DFT results

- monoclinic ZrO2, point defect Pt_Zr, charge -3, spin 1/2, about C1 symmetry, nucleus: O with 3 Zr at 2.10 to 2.19 Å and 1 Pt at 2.33 Å, 2.33 Å from the atom with the most spin: PBEsol on HSE06 geometries (remark: this charge is never the stable one) isotropic ¹⁷O hyperfine coupling a -72.9 MHz, axial ¹⁷O hyperfine coupling b (A∥ = a + 2b) -23.3 MHz, quadrupole coupling eQVzz/h of ¹⁷O -2.10 MHz, net spin on the atom (in its Voronoi cell) 0.154 electrons
- amorphous Ga-Zn oxide (Ga:Zn = 1:2), O atom (bonded to 1 Ga and 3 Zn; 3.97 Å from the defect) at interstitial H (charge +1; as a hydroxyl; nearest metals Zn at 2.3 Å, Zn at 2.5 Å, Ga at 2.6 Å, Zn at 2.8 Å and Ga at 2.9 Å): LAK on r2SCAN geometries (remark: such values missed their lab check; a learned potential made the glass; includes a lasting rearrangement of the glass) quadrupole coupling C_Q of ¹⁷O -2.99 MHz